Crystal  Space group  experiment  Theory  Remark  E_f [eV/atom]
BiAsSeTe₂  R3m  -  PBE+D3(BJ)  -  -0.16
Ag₂PAs₂Br  Pmn2₁  -  PBE  -  0.05
LaScO3  P21/m  -  RPBE  doubtful: it includes the strain energy of another functional's geometry  -3.38
cuprite-type Ag2O  Pn-3m  formation enthalpy -30.6 kJ/mol (298 K)  r²SCAN  -  -0.15
ordered BiSbSe₁.₅TeS₀.₅  Cm  -  PBE+D3(BJ)  -  -0.26
Li₃TlK₂I₃Br₃  Cm  -  PET-MAD-S 1.6 (machine-learned potential)  -  -1.61
ZnCd₂STe₂  Cm  -  PET-OMAD-S (machine-learned potential)  -  -0.47
ordered Ga₀.₅Al₀.₅As₀.₅P₀.₅  Pm  -  MACE-MPA-0+D3(BJ) (machine-learned potential)  -  -0.43
BaTe₃  P4̄2₁m  -  PBE+D3  doubtful: it includes the strain energy of another functional's geometry  -0.88
ZrGa3  I4/mmm  -  PBEsol  doubtful: it includes the strain energy of another functional's geometry  -0.53
SnSiO4  Immm  -  LDA  doubtful: it includes the strain energy of another functional's geometry  -2.30
Hf₃Si₃N₈  C2  -  SCAN  doubtful: it includes the strain energy of another functional's geometry  -1.45